Computed values

[HSE06 hybrid DFT] Co4PdPt5Ni2 (space group P1) (remark: doubtful: it includes the strain energy of another functional's geometry): Co2Pd3Ni–Co2Pt3Ni mixing energy (Cm endmembers as reference) = -0.572 meV per atom